First-principles data

formula, case, functional, Ru-O distance (bond that the reaction breaks) [Å], Ru-O Mayer bond order (bond that the reaction breaks), H-Cl distance (bond that the reaction breaks) [Å], H-Cl Mayer bond order (bond that the reaction breaks), Ru-Cl distance (bond that the reaction forms) [Å], Ru-Cl Mayer bond order (bond that the reaction forms)
product complex of the gas-phase protolysis Ru(acac)3 + HCl → Ru(acac)2Cl + Hacac, "doublet; Hacac: acetylacetone (enol), acac: acetylacetonate", ωB97X-D3(BJ), 2.09, 0.28, 4.19, 0.00, 2.31, 0.92